Task: estimate the r2SCAN result for the (0001) surface plane of rhombohedral K2Pt8Zn (space group R-3m, No. 166) (different surface termination).
Answer: surface energy 0.95 J/m2

Q: What does r2SCAN give for the (0001) surface plane of rhombohedral Sc4P3 (space group R-3m, No. 166)?
A: The surface energy is 1.15 J/m2.